Relaxed structures from a DFT study of N on O's site near the interface of amorphous HfO2 on amorphous InGaZn4O7

They can include metastable forms and reference structures, such as a clean host or a free molecule. Learned potentials proposed many of the starting structures, and made any amorphous part.

A periodic cell (Ga11Hf40In11NO156Zn44, net moment 1 μB), relaxed in r2SCAN:
263
Lattice="11 0 0 0 11 0 0 0 26.5684" pbc="T T T"
O 4.424 8.574 0.114
In 2.393 2.633 0.542
O 2.988 6.439 0.588
O 0.037 7.146 0.66
O 6.757 9.009 0.981
O 9.711 9.548 0.957
Zn 0.152 10.933 1.002
Zn 7.301 7.144 1.247
O 1.869 9.972 1.2
O 1.468 4.353 1.302
O 6.142 5.554 1.275
Zn 5.78 1.766 1.44
Zn 2.846 8.344 1.367
O 5.109 10.954 1.572
In 7.976 10.557 1.67
Zn 4.396 6.006 1.976
Zn 10.146 7.972 2.248
Zn 3.256 10.97 2.161
O 10.555 1.232 2.296
O 2.626 1.815 2.436
O 7.581 1.436 2.498
O 5.285 3.302 2.477
Zn 5.507 9.129 2.579
O 8.844 4.074 2.71
Zn 6.875 4.344 2.682
O 8.428 7.242 2.833
O 4.17 7.798 2.847
Ga 9.144 2.293 2.943
Zn 1.429 5.104 3.066
Zn 0.924 1.862 3.527
O 3.404 5.403 3.59
O 7.024 9.916 3.626
O 0.126 6.429 3.67
In 3.696 3.211 3.761
O 10.262 9.133 3.959
O 3.965 10.581 4.008
In 9.007 5.687 4.141
Zn 5.788 0.278 4.333
O 1.643 3.5 4.352
O 7.023 4.896 4.598
Ga 3.561 7.025 4.608
O 2.165 8.365 4.557
Zn 8.223 8.75 4.588
O 9.829 1.907 4.673
Zn 10.169 10.968 4.667
Ga 0.403 7.894 4.781
O 1.257 0.326 5.038
O 5.02 2.094 5.008
Ga 2.705 10.043 5.17
Zn 6.365 3.38 5.512
O 8.241 7.187 5.707
O 5.022 7.399 5.671
Zn 1.018 4.705 5.84
O 10.017 4.981 5.89
Zn 6.49 6.162 6.092
O 8.88 10.37 6.069
Zn 9.539 3.102 6.197
O 2.377 6.095 6.218
O 5.997 10.868 6.349
Ga 1.159 1.385 6.58
O 0.092 7.92 6.588
Zn 4.662 1.308 6.749
Zn 5.349 8.999 6.711
O 7.723 2.44 6.782
Ga 7.687 0.503 6.912
O 0.494 3.046 6.919
O 5.333 4.529 6.887
O 3.279 9.492 6.875
O 2.83 1.134 7.347
In 9.449 6.585 7.35
Zn 10.21 9.582 7.351
Zn 3.681 5.312 7.478
Zn 1.98 7.684 7.547
O 0.063 0.351 7.661
O 7.623 5.519 7.994
O 6.33 8.354 8.32
In 6.56 3.66 8.434
Ga 2.658 10.49 8.446
O 5.199 2.026 8.493
O 7.69 0.275 8.728
Zn 0.654 3.914 8.711
O 10.694 5.595 8.74
O 9.394 8.416 8.74
O 3.467 6.92 8.827
O 1.426 9.139 8.807
O 2.614 4.174 8.893
Zn 3.307 2.377 9.208
Ga 0.231 0.955 9.405
Zn 4.628 8.374 9.427
Zn 5.742 0.554 9.605
In 6.737 6.471 9.611
O 4.184 10.268 9.581
O 2.038 0.812 9.802
O 10.671 2.626 9.796
In 7.699 9.358 9.786
O 5.342 4.911 10.043
In 10.941 8.97 10.304
Zn 8.267 1.36 10.42
O 7.359 3.126 10.414
O 10.103 10.913 10.37
In 3.292 5.54 10.454
Ga 10.289 5.937 10.474
O 6.057 8.022 10.836
O 8.436 6.139 10.885
O 4.071 2.115 11.046
O 6.896 0.002 11.083
O 0.542 7.142 11.07
Zn 5.572 3.372 11.385
In 3.332 0.007 11.528
O 8.94 8.89 11.489
Zn 8.422 4.279 11.627
O 10.426 4.565 11.719
Zn 10.77 2.635 11.758
O 1.586 9.825 11.914
O 2.303 4.625 12.092
O 3.71 6.941 12.057
Zn 2.062 7.985 12.174
Zn 9.426 10.644 12.245
O 9.08 1.612 12.287
Zn 2.739 2.688 12.39
Zn 8.318 7.408 12.549
Ga 5.173 7.966 12.557
O 4.719 9.754 12.578
Zn 6.38 10.798 12.94
O 1.023 1.836 12.954
Zn 0.58 5.451 13.065
O 5.152 4.036 13.188
O 6.553 7.048 13.405
O 3.725 0.939 13.474
O 8.187 4.117 13.551
Zn 3.48 5.112 13.662
Zn 1.048 10.879 13.691
O 6.536 1.629 13.784
O 1.397 7.122 13.77
Ga 8.267 2.286 13.858
O 9.545 6.676 13.895
O 10.213 9.974 13.874
Zn 6.499 5.107 13.979
Zn 10.752 8.126 14.341
O 7.182 9.604 14.276
O 2.959 3.21 14.374
O 10.936 4.276 14.617
Zn 4.078 10.266 14.604
Hf 4.806 2.247 14.696
O 4.52 8.214 14.726
O 2.181 9.726 14.882
Hf 1.141 2.704 14.986
O 9.306 1.524 15.17
Hf 9.287 5.25 15.342
Hf 2.574 7.709 15.419
Hf 8.753 10.345 15.376
O 3.113 5.759 15.485
Hf 6.522 7.86 15.514
O 0.974 0.862 15.584
O 7.282 5.915 15.604
O 4.774 0.703 16.036
O 5.105 3.764 16.086
O 8.46 8.369 16.147
O 8.162 3.76 16.208
O 0.64 7.921 16.164
O 7.55 0.458 16.575
O 10.261 9.998 16.621
O 1.858 3.327 16.776
Hf 1.319 10.28 16.862
O 5.424 6.578 17.019
O 5.882 9.129 16.994
O 9.809 6.027 17.131
Hf 8.748 2.085 17.222
Hf 3.423 4.626 17.188
O 2.903 8.762 17.184
Hf 6.63 4.732 17.404
Hf 10.086 8.045 17.475
Hf 5.858 0.096 17.682
O 10.256 3.486 17.911
O 1.951 0.712 18.051
Hf 4.514 7.962 18.149
O 10.137 1.018 18.314
O 7.293 2.876 18.369
O 3.019 6.24 18.393
Hf 0.929 2.325 18.501
O 4.962 4.309 18.555
O 0.355 9.376 18.643
O 7.724 5.831 18.816
O 4.699 9.907 18.948
O 8.793 8.618 19.014
O 7.508 0.28 19.067
O 2.458 3.751 19.117
O 5.116 1.482 19.221
Hf 9.666 5.075 19.159
O 0.279 6.805 19.353
Hf 9.367 10.621 19.605
O 5.651 7.499 19.815
Hf 4.247 3.201 20.117
Hf 1.85 5.584 20.09
O 0.195 4.356 20.348
Hf 7.688 7.532 20.317
O 0.693 1.782 20.438
Hf 7.281 1.989 20.375
O 8.773 3.6 20.382
Hf 1.028 8.724 20.387
Hf 4.385 10.965 20.574
O 2.423 10.233 20.669
O 2.671 7.501 20.786
O 9.052 1.125 20.927
O 9.084 6.297 21.007
O 5.958 3.393 21.12
O 10.853 10.274 21.08
O 3.371 1.639 21.2
O 3.443 4.834 21.298
O 8.291 9.421 21.386
O 6.202 0.485 21.461
Hf 10.233 2.775 21.495
Hf 4.616 7.391 21.604
Hf 1.608 0.68 21.901
O 4.81 9.399 21.853
O 10.975 7.958 22.114
O 5.722 5.771 22.183
O 6.745 7.734 22.276
O 1.261 5.795 22.356
O 1.406 2.92 22.691
Hf 6.675 9.94 22.674
O 7.751 2.471 22.759
Hf 9.985 6.074 22.792
Hf 10.013 9.862 22.949
O 10.818 1.017 23.062
Hf 6.531 4.026 23.053
O 10.237 4.029 23.092
O 1.44 9.711 23.122
Hf 2.63 4.377 23.187
O 3.672 7.409 23.372
Hf 1.619 7.618 23.422
O 4.49 3.477 23.479
O 2.623 0.817 23.733
N 8.105 5.394 23.662
O 8.307 10.764 23.666
O 9.02 8.117 23.831
O 5.746 0.556 24.218
Hf 7.223 7.12 24.36
Hf 0.367 2.476 24.54
O 6.116 8.923 24.539
Hf 7.714 1.454 24.633
Hf 4.185 1.797 24.631
O 0.053 6.811 24.611
O 2.437 5.757 24.746
Zn 9.068 4.196 24.877
O 2.339 3.126 25.043
O 6.679 3.239 25.029
O 10.748 9.842 24.965
O 5.602 6.035 25.145
Hf 1.878 10.424 25.093
O 9.416 2.248 25.21
O 2.183 8.414 25.264
Hf 3.944 7.148 25.422
O 10.943 4.235 25.616
O 3.712 0.071 25.828
Hf 9.957 8.189 25.804
O 0.993 1.113 26.087
O 8.249 7.173 26.108
Hf 5.558 10.169 26.121
Zn 5.713 4.352 26.31
Hf 1.101 5.676 26.346
O 7.184 0.499 26.424
O 4.504 2.664 26.506

A periodic cell (Ga11Hf40In11NO156Zn44, net moment 1 μB), relaxed in r2SCAN:
263
Lattice="11 0 0 0 11 0 0 0 26.5684" pbc="T T T"
O 4.397 8.562 0.194
In 2.522 2.67 0.563
O 2.907 6.422 0.646
O 10.92 7.072 0.605
O 9.698 9.53 0.922
O 6.731 9.006 1.03
Zn 0.143 10.907 1.052
Zn 7.307 7.151 1.191
O 1.859 9.94 1.215
Zn 5.917 1.792 1.276
O 1.402 4.31 1.275
O 6.131 5.613 1.358
Zn 2.818 8.32 1.451
O 5.07 10.995 1.556
In 7.982 10.516 1.732
Zn 4.394 6.015 2.008
Zn 10.143 7.938 2.214
Zn 3.247 10.969 2.17
O 10.47 1.093 2.422
O 2.606 1.812 2.435
O 5.257 3.263 2.377
Zn 6.853 4.314 2.649
Zn 5.474 9.123 2.609
O 7.522 1.365 2.664
O 8.834 4.027 2.71
O 8.434 7.219 2.809
O 4.137 7.79 2.89
Ga 9.091 2.256 3.032
Zn 1.435 5.088 3.034
Zn 0.904 1.874 3.514
O 3.399 5.382 3.599
O 7.009 9.863 3.644
In 3.718 3.199 3.735
O 0.141 6.419 3.653
O 10.258 9.114 3.927
O 4 10.591 4.006
In 9.006 5.665 4.113
Zn 5.852 0.357 4.238
O 1.647 3.492 4.336
O 7.018 4.888 4.572
Ga 3.541 7.008 4.635
O 2.161 8.375 4.569
Zn 8.238 8.719 4.566
Zn 10.189 10.971 4.604
O 9.848 1.931 4.731
Ga 0.401 7.892 4.76
O 1.272 0.329 5.023
O 5.037 2.12 4.993
Ga 2.727 10.053 5.157
Zn 6.383 3.391 5.52
O 8.242 7.171 5.698
O 5.016 7.397 5.679
Zn 1.03 4.704 5.81
O 10.031 4.993 5.876
O 8.904 10.386 6.036
Zn 6.491 6.167 6.056
Zn 9.553 3.127 6.234
O 2.389 6.1 6.205
O 6.021 10.891 6.307
Ga 1.167 1.397 6.555
O 0.098 7.927 6.573
Zn 4.674 1.299 6.718
Zn 5.381 9.025 6.659
O 7.734 2.456 6.791
Ga 7.707 0.512 6.881
O 0.521 3.062 6.924
O 5.355 4.552 6.892
O 3.299 9.506 6.867
O 2.843 1.15 7.329
In 9.465 6.588 7.332
Zn 10.216 9.597 7.314
Zn 3.699 5.331 7.474
Zn 1.991 7.7 7.528
O 0.086 0.358 7.65
O 7.661 5.508 8.003
O 6.345 8.369 8.288
In 6.575 3.664 8.43
Ga 2.671 10.506 8.427
O 5.206 2.035 8.473
O 7.704 0.285 8.705
Zn 0.679 3.938 8.705
O 10.721 5.621 8.734
O 9.406 8.434 8.719
O 3.479 6.928 8.808
O 1.451 9.147 8.804
O 2.635 4.193 8.902
Zn 3.323 2.389 9.187
Ga 0.249 0.975 9.386
Zn 4.638 8.386 9.381
Zn 5.757 0.56 9.571
In 6.752 6.487 9.581
O 4.197 10.28 9.571
O 2.055 0.827 9.788
O 10.689 2.645 9.785
In 7.709 9.373 9.759
O 5.362 4.931 10.054
In 10.942 8.985 10.269
Zn 8.278 1.366 10.396
O 7.365 3.132 10.413
O 10.123 10.933 10.355
In 3.313 5.559 10.454
Ga 10.302 5.959 10.463
O 6.083 8.048 10.801
O 8.449 6.16 10.871
O 4.074 2.139 11.039
O 6.901 0.018 11.063
O 0.536 7.173 11.079
Zn 5.575 3.385 11.383
In 3.349 0.025 11.508
O 8.947 8.917 11.471
Zn 8.436 4.298 11.596
Zn 10.781 2.652 11.742
O 10.444 4.586 11.71
O 1.599 9.865 11.927
O 3.711 7.005 11.995
O 2.337 4.653 12.12
Zn 2.063 8.019 12.164
Zn 9.46 10.662 12.226
O 9.09 1.626 12.262
Zn 2.745 2.7 12.389
Zn 8.322 7.432 12.52
Ga 5.191 7.985 12.501
O 4.731 9.769 12.583
Zn 6.396 10.809 12.918
O 1.022 1.871 12.962
Zn 0.612 5.461 13.048
O 5.152 4.038 13.204
O 6.553 7.065 13.375
O 3.725 0.96 13.462
O 8.193 4.138 13.525
Zn 3.478 5.091 13.728
Zn 1.068 10.903 13.687
O 6.54 1.635 13.777
Ga 8.264 2.303 13.816
O 1.42 7.133 13.767
Zn 6.504 5.134 13.943
O 9.537 6.712 13.882
O 10.224 9.988 13.867
Zn 10.776 8.141 14.314
O 7.169 9.602 14.272
O 2.96 3.21 14.392
O 10.936 4.3 14.613
Zn 4.088 10.272 14.581
Hf 4.809 2.248 14.7
O 4.523 8.208 14.732
O 2.198 9.751 14.898
Hf 1.142 2.728 14.991
O 9.305 1.534 15.127
Hf 9.278 5.279 15.305
Hf 2.593 7.718 15.422
Hf 8.75 10.343 15.354
O 3.095 5.764 15.541
Hf 6.508 7.871 15.496
O 0.967 0.885 15.585
O 7.259 5.93 15.591
O 4.78 0.68 16.017
O 5.069 3.745 16.115
O 8.459 8.386 16.141
O 8.168 3.781 16.179
O 0.646 7.971 16.151
O 7.557 0.457 16.559
O 10.253 10.037 16.624
O 1.841 3.359 16.802
Hf 1.323 10.289 16.853
O 5.886 9.098 17.004
Hf 8.776 2.089 17.135
O 9.843 6.055 17.089
O 5.393 6.54 17.054
O 2.923 8.739 17.199
Hf 3.427 4.633 17.264
Hf 6.613 4.718 17.395
Hf 10.083 8.078 17.448
Hf 5.853 0.066 17.665
O 10.221 3.515 17.921
O 1.943 0.731 18.043
Hf 4.513 7.93 18.193
O 10.132 1.062 18.311
O 7.283 2.795 18.285
Hf 0.94 2.35 18.501
O 3.01 6.26 18.492
O 4.958 4.286 18.607
O 0.378 9.36 18.623
O 7.756 5.746 18.751
O 7.488 0.167 19.047
O 8.837 8.645 19.025
O 4.72 9.877 18.954
Hf 9.683 5.123 19.075
O 5.123 1.472 19.241
O 2.474 3.754 19.165
O 0.186 6.766 19.393
Hf 9.393 10.647 19.607
O 5.693 7.473 19.877
Hf 7.191 1.92 20.199
Hf 1.833 5.584 20.159
Hf 4.242 3.24 20.257
O 0.158 4.317 20.29
O 0.74 1.789 20.436
Hf 7.689 7.752 20.416
Hf 1.047 8.733 20.386
O 8.613 3.662 20.492
O 2.409 10.232 20.595
Hf 4.372 10.934 20.575
O 9.002 1.219 20.875
O 2.638 7.502 20.936
O 6.066 3.463 20.981
O 10.881 10.315 21.068
O 3.344 1.599 21.248
O 8.777 6.301 21.212
O 3.43 4.899 21.338
O 8.356 9.566 21.372
O 6.173 0.552 21.463
Hf 10.284 2.771 21.485
Hf 4.765 7.297 21.732
Hf 1.587 0.617 21.883
O 4.747 9.426 21.889
O 10.999 8.047 22.092
Hf 7.502 4.429 22.188
O 6.716 8.042 22.276
O 1.176 5.817 22.377
O 6.03 5.822 22.527
O 9.723 4.268 22.736
O 1.11 3.104 22.764
Hf 6.607 10.093 22.781
Hf 10.075 6.283 22.882
Hf 9.918 9.945 22.931
O 10.762 1.03 22.955
O 1.621 9.722 23.106
O 7.49 2.748 23.171
O 4.242 3.285 23.302
Hf 2.573 4.363 23.264
O 3.768 7.371 23.443
Hf 1.732 7.671 23.372
O 8.994 8.126 23.749
O 8.275 10.865 23.707
O 2.3 0.98 23.834
N 8.422 5.454 24.023
Hf 7.054 7.074 24.18
O 5.76 0.594 24.27
Hf 4.093 1.792 24.542
Hf 0.429 2.295 24.613
O 0.11 6.907 24.605
O 6.137 8.919 24.598
Hf 7.676 1.587 24.811
O 2.424 5.772 24.759
O 10.735 9.838 24.895
O 2.321 3.182 25.111
Hf 1.858 10.375 25.147
O 9.55 2.024 25.177
O 5.596 6.072 25.267
O 2.202 8.39 25.259
Zn 8.968 4.13 25.377
O 10.932 4.199 25.467
Hf 3.915 7.123 25.525
O 3.697 10.974 25.708
Hf 9.871 8.189 25.753
O 7.337 3.268 26.035
O 8.141 7.22 25.993
O 1.054 1.073 26.219
Hf 5.54 10.151 26.175
O 4.584 2.656 26.346
Zn 5.864 4.414 26.311
Hf 1.049 5.638 26.317
O 7.148 0.478 26.534

A periodic cell (Ga11Hf40In11NO156Zn44, net moment 1 μB), relaxed in r2SCAN:
263
Lattice="11 0 0 0 11 0 0 0 26.5684" pbc="T T T"
O 4.496 8.521 0.088
In 2.462 2.68 0.615
O 2.992 6.373 0.591
O 10.964 7.076 0.595
O 6.832 8.969 0.914
O 9.741 9.491 0.9
Zn 7.35 7.068 1.088
O 1.929 9.924 1.111
Zn 0.188 10.847 1.106
O 1.401 4.346 1.283
O 6.152 5.515 1.28
Zn 2.909 8.303 1.371
Zn 5.786 1.702 1.476
O 5.103 10.89 1.469
In 8.029 10.518 1.656
Zn 4.424 5.961 2.009
Zn 10.129 7.906 2.225
Zn 3.279 10.937 2.161
O 10.515 1.111 2.381
O 5.236 3.276 2.424
O 7.574 1.395 2.47
O 2.629 1.776 2.458
Zn 5.574 9.057 2.529
O 8.83 4.031 2.67
Zn 6.853 4.297 2.688
O 8.411 7.159 2.721
O 4.196 7.773 2.823
Ga 9.121 2.262 2.974
Zn 1.418 5.098 3.059
Zn 0.917 1.845 3.544
O 3.396 5.385 3.587
O 0.116 6.444 3.618
O 7.034 9.887 3.587
In 3.701 3.193 3.806
O 10.241 9.12 3.918
O 3.976 10.562 3.986
In 8.991 5.676 4.102
Zn 5.8 0.234 4.345
O 1.624 3.498 4.328
O 2.165 8.363 4.511
O 7.019 4.868 4.581
Ga 3.543 7.001 4.624
Zn 8.233 8.792 4.642
Zn 10.176 10.966 4.632
O 9.807 1.912 4.695
Ga 0.398 7.898 4.75
O 1.255 0.316 5.03
O 5.049 2.069 4.999
Ga 2.71 10.034 5.158
Zn 6.386 3.362 5.536
O 5.029 7.39 5.643
O 8.241 7.177 5.665
Zn 1.019 4.704 5.828
O 10.022 4.99 5.857
O 8.883 10.354 6.046
Zn 6.489 6.147 6.076
Zn 9.541 3.117 6.214
O 2.388 6.099 6.194
O 6.008 10.853 6.345
Ga 1.157 1.386 6.574
O 0.099 7.924 6.56
Zn 5.351 8.983 6.691
Zn 4.672 1.305 6.75
O 7.733 2.434 6.797
Ga 7.701 0.499 6.904
O 0.502 3.054 6.915
O 5.332 4.521 6.884
O 3.277 9.474 6.862
O 2.832 1.12 7.33
In 9.453 6.585 7.324
Zn 10.234 9.585 7.341
Zn 3.676 5.303 7.478
Zn 1.978 7.688 7.535
O 0.044 0.37 7.654
O 7.634 5.514 7.967
O 6.339 8.347 8.296
In 6.564 3.654 8.437
Ga 2.66 10.492 8.436
O 5.19 2.023 8.502
O 7.694 0.273 8.724
Zn 0.655 3.926 8.706
O 10.701 5.613 8.735
O 9.404 8.422 8.727
O 3.453 6.923 8.819
O 1.416 9.151 8.795
O 2.614 4.179 8.898
Zn 3.307 2.382 9.212
Ga 0.23 0.97 9.398
Zn 4.627 8.376 9.379
Zn 5.749 0.537 9.586
In 6.739 6.469 9.58
O 4.181 10.267 9.579
O 2.039 0.82 9.794
O 10.674 2.641 9.802
In 7.707 9.358 9.767
O 5.336 4.925 10.057
In 10.936 8.977 10.293
Zn 8.26 1.375 10.413
O 7.351 3.137 10.433
O 10.109 10.926 10.371
In 3.284 5.551 10.457
Ga 10.289 5.949 10.467
O 6.056 8.034 10.802
O 8.432 6.156 10.881
O 6.897 0.012 11.083
O 4.048 2.136 11.07
O 0.535 7.157 11.091
Zn 5.558 3.389 11.392
In 3.333 0.028 11.523
O 8.936 8.903 11.488
Zn 8.419 4.296 11.626
O 10.419 4.587 11.73
Zn 10.768 2.653 11.757
O 1.592 9.852 11.942
O 2.289 4.655 12.117
O 3.707 6.943 12.091
Zn 2.065 8.006 12.178
Zn 9.415 10.664 12.227
O 9.076 1.635 12.292
Zn 2.723 2.721 12.403
Zn 8.31 7.415 12.534
Ga 5.184 7.985 12.483
O 4.703 9.758 12.593
Zn 6.361 10.826 12.929
O 1.012 1.872 12.984
Zn 0.578 5.484 13.063
O 5.144 4.053 13.214
O 6.529 7.091 13.405
O 3.733 0.957 13.5
O 8.187 4.154 13.567
Zn 3.476 5.154 13.675
Zn 1.046 10.914 13.693
O 6.531 1.65 13.801
Ga 8.258 2.319 13.848
O 1.388 7.165 13.791
O 9.525 6.713 13.909
O 10.199 10.018 13.873
Zn 6.495 5.147 13.959
Zn 10.739 8.17 14.313
O 7.135 9.639 14.293
O 2.955 3.24 14.401
O 10.93 4.328 14.647
Zn 4.07 10.286 14.611
Hf 4.797 2.266 14.705
O 4.487 8.261 14.812
O 2.165 9.779 14.926
Hf 1.133 2.752 15.003
O 9.284 1.57 15.182
Hf 9.273 5.294 15.353
Hf 2.55 7.752 15.444
Hf 8.723 10.393 15.351
O 3.082 5.796 15.516
Hf 6.487 7.897 15.506
O 0.956 0.916 15.613
O 7.255 5.95 15.608
O 4.767 0.734 16.072
O 5.086 3.793 16.119
O 8.444 8.411 16.118
O 8.154 3.804 16.236
O 0.609 7.995 16.168
O 7.528 0.493 16.574
O 10.221 10.073 16.615
O 1.839 3.361 16.814
Hf 1.282 10.334 16.872
O 5.39 6.581 17.041
O 5.883 9.139 17.026
Hf 8.735 2.107 17.222
Hf 3.401 4.661 17.209
O 9.798 6.085 17.154
O 2.855 8.786 17.251
Hf 6.587 4.744 17.383
Hf 10.037 8.116 17.433
Hf 5.853 0.103 17.689
O 10.243 3.536 17.931
O 1.924 0.745 18.097
Hf 4.484 7.964 18.172
O 10.15 1.083 18.323
O 7.261 2.901 18.365
O 3.011 6.263 18.442
Hf 0.904 2.361 18.534
O 4.934 4.317 18.593
O 0.266 9.444 18.659
O 7.7 5.876 18.815
O 8.717 8.697 18.948
O 4.752 9.888 19.005
O 7.534 0.337 19.055
O 5.064 1.49 19.244
O 2.432 3.78 19.159
Hf 9.657 5.096 19.165
O 0.362 6.89 19.418
Hf 9.4 10.646 19.606
O 5.589 7.393 19.828
Hf 4.197 3.203 20.129
Hf 1.858 5.624 20.143
Hf 7.66 7.535 20.171
Hf 7.284 2.025 20.344
Hf 1.095 8.746 20.341
O 8.732 3.663 20.37
O 0.151 4.433 20.399
O 0.686 1.898 20.525
O 2.451 10.267 20.635
Hf 4.396 10.969 20.604
O 9.088 1.213 20.883
O 9.101 6.437 20.945
O 2.719 7.513 20.904
O 5.931 3.42 21.114
O 10.955 10.362 21.065
O 3.354 1.643 21.327
O 6.231 0.513 21.428
O 3.385 4.779 21.383
O 8.457 9.612 21.372
Hf 10.146 2.838 21.559
Hf 4.759 7.367 21.703
Hf 1.578 0.656 21.888
O 4.825 9.419 21.888
O 6.826 7.931 22.09
O 0.1 8.129 22.091
O 1.215 5.864 22.382
O 5.868 5.859 22.625
Hf 6.749 9.979 22.61
O 7.768 2.467 22.746
Hf 10.088 6.409 22.713
O 0.975 3.192 22.86
Hf 9.994 9.948 22.884
Hf 6.407 3.967 23.024
O 9.633 4.432 22.964
O 10.764 1.001 23.06
Hf 2.529 4.369 23.239
O 1.696 9.748 23.166
Hf 1.76 7.694 23.416
O 4.452 3.406 23.508
O 3.78 7.453 23.452
N 8.438 5.123 23.577
O 9.023 8.033 23.666
O 8.312 10.753 23.717
O 2.305 1.027 23.861
Hf 7.147 7.026 24.074
O 5.762 0.594 24.197
O 6.275 8.832 24.477
Hf 7.717 1.459 24.639
Hf 4.095 1.731 24.634
O 0.11 6.872 24.576
Hf 0.429 2.295 24.673
O 2.461 5.763 24.708
O 10.754 9.77 24.877
O 2.346 3.178 25.116
O 6.829 3.324 25.071
O 9.461 2.199 25.234
Zn 9.03 4.166 25.217
O 5.682 6.006 25.208
Hf 1.873 10.343 25.185
O 2.201 8.345 25.319
O 10.962 4.214 25.511
Hf 4.001 7.061 25.469
Hf 9.907 8.133 25.74
O 3.758 10.919 25.654
O 8.225 7.026 25.886
Hf 5.638 10.104 26.072
O 1.05 1.058 26.234
Hf 1.1 5.665 26.309
O 7.228 0.458 26.394
Zn 5.749 4.296 26.356
O 4.532 2.57 26.462
